{"compound": "In3AsSe3", "space_group": "R3m", "method": "DD-r²SCANH with spin-orbit coupling", "calculated energy gap [eV]": 1.6}
{"compound": "TlPb2SbTe4", "space_group": "Cmmm", "method": "r²SCAN+rVV10", "frequency of the lowest-lying optical mode [cm⁻¹]": 27, "highest zone-centre phonon wavenumber with the longitudinal-optical (LO) correction [cm⁻¹]": 137}
{"compound": "Li4HgP2", "space_group": "R-3m", "method": "r²SCAN+rVV10", "heat of formation [eV atom⁻¹]": -0.6}
{"compound": "BiAl(BO3)2", "space_group": "R-3", "method": "r²SCAN", "ε_inf": 3.91, "frequency of the softest optical mode at the Brillouin-zone center [cm⁻¹]": 120, "highest zone-centre phonon wavenumber with the longitudinal-optical (LO) correction [cm⁻¹]": 1387}